Formula, Space group, Theory, Result
monoclinic ZrPt3Si2, "C2/m, monoclinic", r2SCAN meta-GGA, total DOS at the Fermi energy calculated with SOC 0.28 per eV per atom; spin-orbit-corrected cohesive energy E_coh 5.96 eV atom⁻¹
ScPd3Cu2, Cmmm, r2SCAN meta-GGA, electronic DOS at the Fermi energy 0.38 per eV per atom
K2Nd2IrO7, R-3c, r2SCAN meta-GGA, "magnitude of the Ir spin magnetic moment with spin-orbit coupling, excluding 4f moments 1.11 Bohr magnetons"
hexagonal Hf3C2S, "P6_3/mmc, hexagonal", r2SCAN meta-GGA, plasma frequency ω_p 3.26 eV; root mean square (RMS) electron velocity on the Fermi surface 6.01 ×10⁵ m/s; ρ·λ 30.1 ×10⁻¹⁶ Ω m²; lowest plasma frequency ω_p 2.80 eV; largest principal plasma frequency 3.46 eV; figure of merit ρλ along the optimal transport axis 26.0 ×10⁻¹⁶ Ω m²
rhombohedral Ba2SrU3N8, "R3m, rhombohedral", r2SCAN meta-GGA, shear modulus 32.3 GPa; E-modulus 85.6 GPa; lateral contraction ratio ν 0.33; mass per unit volume 7.36 g/cc; K 73.0 GPa; elastic anisotropy (universal index) 2.5
rhombohedral Li2MgMnBr6, "R3, rhombohedral", r²SCAN+U, mean Bader effective charge Q_B of Li 0.91 e; mean Bader effective charge Q_B of Mg 1.72 e; mean Bader effective charge Q_B of Mn 1.38 e; mean Bader effective charge Q_B of Br -0.82 e
monoclinic RbCaPSe4, "P2_1/m, monoclinic", r²SCAN+rVV10 shifted to the HSE06 gap, index of refraction at 589 nm for light polarized 37° from the c-axis 2.27; n_b(589 nm) 2.38; refractive index at 589 nm for light polarized at 19° to a 2.40
orthorhombic Sr3Ir2Ge3, "Cmcm, orthorhombic", r2SCAN meta-GGA, unscreened plasma energy of the conduction electrons 2.85 eV; minimum unscreened plasma energy over polarizations 1.44 eV; lowest plasmon excitation energy 13.34 eV; −ε′/ε″ (633 nm) 0.05; α_s (opaque sample) 48 %; visible light transmittance of a 10 nm film 41 %
monoclinic Pd2PtAg6, "C2/m, monoclinic", r2SCAN meta-GGA, mean atomic volume 16.4 Å³ per atom
orthorhombic IrBe2, "Cmcm, orthorhombic", r2SCAN meta-GGA, mean atomic volume 10.1 Å³ per atom
AgPtTe4, C2/m, r²SCAN+rVV10, Te 5p PDOS per atom integrated over occupied states 4.2; DOS-weighted average of E − E_F over occupied Te 5p states -3.46 eV
tetragonal AcRhPbO, "P4/nmm, tetragonal", r2SCAN meta-GGA, formation energy from the elements -1.78 eV atom⁻¹
tetragonal BaIrZn2Al, "P4/mmm, tetragonal", r2SCAN meta-GGA, C_abs/V of a small sphere in water (400–700 nm) 8.5 μm²/μm³; C_abs/V of a small sphere in water (700–1350 nm) 4.0 μm²/μm³
tetragonal Sr2Sn2Bi, "P4/mbm, tetragonal", r²SCAN+rVV10, mean Sr Bader volume 21.4 Å^3; mean Sn Bader volume 39.4 Å^3; mean Bi Bader volume 43.6 Å^3
monoclinic Sc2RhGe3, "Cm, monoclinic", r2SCAN meta-GGA, C_abs/V of a small sphere in water (400–700 nm) 13 μm²/μm³; C_abs/V of a small sphere in water (700–1350 nm) 4.6 μm²/μm³
orthorhombic CaRh2Ga3, "Cmcm, orthorhombic", r2SCAN meta-GGA, shortest Rh–Ga distance 2.45 Å; shortest Ca–Ga distance 3.04 Å
triclinic C9H15NO4, "P-1, triclinic", r²SCAN+rVV10, conduction-band effective mass at 9° from the c axis 5.0 m₀; electron effective mass at 22° from the normal to the ac plane 44 m₀
LaNbAsO, P4/nmm, r2SCAN meta-GGA, mean atomic volume 19.6 Å³ per atom
orthorhombic RbMnHfS3, "Cmcm, orthorhombic", r2SCAN meta-GGA, formation energy from the elements -1.52 eV atom⁻¹
orthorhombic Ca4BiS2, "Cmcm, orthorhombic", r²SCAN+rVV10, mean atomic volume 27.5 Å³ per atom
triclinic Sc3CrMn8, "P1, triclinic", r2SCAN meta-GGA, Sc 3d PDOS per atom integrated over occupied states 2.0; DOS-weighted average of E − E_F over occupied Sc 3d states -1.55 eV; Cr 3d PDOS per atom integrated over occupied states 5.0; DOS-weighted average of E − E_F over occupied Cr 3d states -1.90 eV; Mn 3d PDOS per atom integrated over occupied states 5.6; DOS-weighted average of E − E_F over occupied Mn 3d states -3.18 eV
tetragonal Ba3MnS5, "I4/mcm, tetragonal", r²SCAN+rVV10, conduction-band effective mass 3.00 m₀
Pd6Ag5As, Immm, r2SCAN meta-GGA, mean Pd Bader volume 16.3 Å^3; mean Ag Bader volume 16.0 Å^3; mean As Bader volume 13.9 Å^3
trigonal RbPmMgBr6, "P-31c, trigonal", r²SCAN+rVV10, mean Bader effective charge Q_B of Rb 0.86 e; mean Bader effective charge Q_B of Pm 2.05 e; mean Bader effective charge Q_B of Mg 1.72 e; mean Bader effective charge Q_B of Br -0.77 e